{"formula": "Zr2Ir3In2(0001) surface", "sg": "R-3m, No. 166", "xc": "DFT-r2SCAN", "surface energy per unit area [J m⁻²]": 0.81}
{"formula": "BaMg2O3", "sg": "Cmc21", "case": "(100) surface", "xc": "DFT-r2SCAN", "surface energy per unit area [J m⁻²]": 0.91}
{"formula": "CdZn7In8P8S8(1-10) surface", "sg": "P1, No. 1", "xc": "DFT-r2SCAN", "surface energy per unit area [J m⁻²]": 0.71}
{"formula": "iron distannide(110) surface", "sg": "I4/mcm, No. 140", "xc": "DFT-r2SCAN", "surface energy per unit area [J m⁻²]": 0.78}